First-principles data

- Ga4Ru5Mn in P4/mmm: r2SCAN normalized volume derivative of the magnetic moment, (V/M)(dM/dV) 1.88, B 221 GPa
- Ba4AsO in Cm: r²SCAN+rVV10 normalized volume derivative of the magnetic moment, (V/M)(dM/dV) -0.17, B 12.5 GPa
- Ir2Ni in P-3m1: r2SCAN normalized volume derivative of the magnetic moment, (V/M)(dM/dV) 4.61, B 309 GPa
- PdAgBa3O6 in R-3c: r2SCAN normalized volume derivative of the magnetic moment, (V/M)(dM/dV) 0.16, B 101 GPa
- Fe2GeP in P2_1/c: r2SCAN normalized volume derivative of the magnetic moment, (V/M)(dM/dV) 3.29, B 144 GPa
- TaNi6Zn in P4/mmm: r2SCAN normalized volume derivative of the magnetic moment, (V/M)(dM/dV) 1.22, B 218 GPa
- CoFeSb4 in P2/m: r2SCAN normalized volume derivative of the magnetic moment, (V/M)(dM/dV) 3.48, B 87.2 GPa
- Pt6PdCr in P4/mmm: r2SCAN normalized volume derivative of the magnetic moment, (V/M)(dM/dV) 0.97, B 242 GPa
- RhLa3O7 in Cmcm: r2SCAN normalized volume derivative of the magnetic moment, (V/M)(dM/dV) 0.02, B 116 GPa
- Ba5In2 in Ibam: r2SCAN normalized volume derivative of the magnetic moment, (V/M)(dM/dV) 5.20, B 15.7 GPa
- IrMn5V6 in Immm: r2SCAN normalized volume derivative of the magnetic moment, (V/M)(dM/dV) 1.67, B 112 GPa
- Co2NaF5 in Cmcm: r²SCAN+U normalized volume derivative of the magnetic moment, (V/M)(dM/dV) 0.05, B 73.6 GPa
- Ba6Mg2In in Fmmm: r2SCAN normalized volume derivative of the magnetic moment, (V/M)(dM/dV) 0.65, B 12.8 GPa
- Zn6TiSc2 in P6/mmm: r2SCAN normalized volume derivative of the magnetic moment, (V/M)(dM/dV) 2.09, B 90.5 GPa
- AlCo6Ge in P4/mmm: r2SCAN normalized volume derivative of the magnetic moment, (V/M)(dM/dV) 0.90, B 164 GPa
- NiGdSi2 in Cmcm: r2SCAN normalized volume derivative of the magnetic moment, (V/M)(dM/dV) 0.01, B 127 GPa